Simulation summary

[LAK on r2SCAN geometries] amorphous oxide of In and Ga in the atomic ratio 2:1, In atom (bonded to 5 O and 1 H; to 6 O without the defect; 2.17 Å from the defect) at an O vacancy holding one H (charge +1; as H on metal; the missing O was bonded to 4 In; nearest metals In at 2.2 Å, In at 2.2 Å, In at 2.4 Å, In at 2.6 Å and In at 3.6 Å) (remark: such values missed their lab check, which had only other elements; a learned potential made the glass): C_Q (e²qQ/h) of ¹¹⁵In = 259 MHz